- Mo (Im-3m, No. 229), V_Mo defect, enlarged supercell, N = 250 sites: r2SCAN (remark: this method missed its lab check on diffusion in compounds, but not in pure metals) defect formation energy 3.08 eV
- gas-phase EI fragmentation pathway CF3OCH3 + e⁻ → [CF3]⁺ + OCH3 + 2e⁻, parent molecule: methyl trifluoromethyl ether: ωB97M-V//ωB97X-D3(BJ) 0 K thermochemical threshold energy 13.38 eV
- vapor-phase elimination of atomic I from CCl3I to give CCl3: PBE0-D3(BJ)//ωB97X-D3(BJ) (remark: not checked against measurements) D_0 1.51 eV
- free-standing pristine h-BN monolayer with one Zr adatom, relaxed adsorption geometry: r2SCAN+rVV10 Zr Bader charge 0.41 e, Hirshfeld atomic spin moment, Zr 3.11 Bohr magnetons, N↑ − N↓ 4 Bohr magnetons, nearest-neighbour Zr–N distance 2.58 Å, nearest-neighbour Zr–B distance 2.60 Å
- amorphous In-Zn-O with In:Zn = 1:5, O atom (bonded to 4 Zn; 3.58 Å from the defect) at an O vacancy holding two H (charge +2; as one H on metal and a hydroxyl; the missing O was bonded to 1 In and 3 Zn; nearest metals Zn at 1.9 Å, Zn at 2.2 Å, In at 2.3 Å, Zn at 2.8 Å and Zn at 3.1 Å): r2SCAN (remark: such values missed their lab check; a learned potential made the glass) ¹⁷O quadrupolar coupling constant C_Q -3.04 MHz, quadrupolar asymmetry parameter ηQ 0.34
- Cu (Fm-3m, No. 225), Au_Cu defect: PBEsol + defect scattering theory (remark: spin-orbit coupling would change it) residual resistivity per atomic percent in the dilute limit 0.340 μΩ cm per at.%
- the gas-phase dissociative ionization e⁻ + AlCl(NHtBu) → AlCl⁺ + NHtBu + 2 e⁻: r2SCAN-D4//ωB97X-D3(BJ) (remark: not checked against measurements) 0 K thermochemical threshold energy 11.35 eV
- Re3As7 (Im-3m, No. 229), r2SCAN-optimized geometry: r2SCAN ρ₀ × λ, isotropic constant electron mean free path 32.8 ×10⁻¹⁶ Ω m²